crystal; case; functional; remark; result
CHCN* → CH* + CN* on Mo(110); -; rev-vdW-DF2; not checked against measurements; ΔEr (each adsorbed species calculated separately) -0.94 eV
sinoite (disilicon dinitride oxide); silicon-site palladium; r2SCAN with HSE06 band edges; "less sure for a partly filled d or f shell; the host's gap may be too narrow"; "(0/+1) charge transition level above the VBM 1.08 eV; donor ionization energy (0/+1) 5.54 eV; acceptor ionization energy (-1/0) 2.12 eV; (-1/0) charge transition level below the CBM 4.50 eV; (-2/-1) charge transition level above the VBM 3.85 eV; (-2/-1) charge transition level below the CBM 2.76 eV"